Compound	Space group	Functional	Result
copper(I) tetrathiophosphate (Cu3PS4)	I-42m, no. 121	the study of doping limits (r2SCAN+rVV10, against HSE06's band edges)	p-type Fermi level limit above Ev -1.04 eV; n-type dopability limit below the conduction-band minimum (CBM) 0.49 eV
rubidium hydride (RbH)	Pm-3m, no. 221	the study of doping limits (r2SCAN, against HSE06's band edges)	p-type Fermi level limit above Ev 1.39 eV; n-type dopability limit below the conduction-band minimum (CBM) 0.83 eV
NaInSe2	R-3m, no. 166	the study of doping limits (r2SCAN+rVV10, against HSE06's band edges)	p-type Fermi level limit above Ev 0.30 eV; n-type dopability limit below the conduction-band minimum (CBM) -0.12 eV
NaBaSb	P4/nmm	the study of doping limits (r2SCAN, against HSE06's band edges)	p-type Fermi level limit above Ev -0.67 eV; n-type dopability limit below the conduction-band minimum (CBM) -0.72 eV
La2TiTeS4	Pnma, no. 62	the study of doping limits (r2SCAN+rVV10, against HSE06's band edges)	p-type Fermi level limit above Ev 0.66 eV; n-type dopability limit below the conduction-band minimum (CBM) 0.12 eV
Zn2TeSe	R3m	the study of doping limits (r2SCAN+rVV10, against HSE06's band edges)	p-type Fermi level limit above Ev -0.69 eV; n-type dopability limit below the conduction-band minimum (CBM) -0.17 eV
GaRhCl6	Fdd2, no. 43	the study of doping limits (r2SCAN, against HSE06's band edges)	p-type Fermi level limit above Ev -0.28 eV; n-type dopability limit below the conduction-band minimum (CBM) -0.06 eV; max(n-type doping limit below CBM, p-type doping limit above VBM) -0.06 eV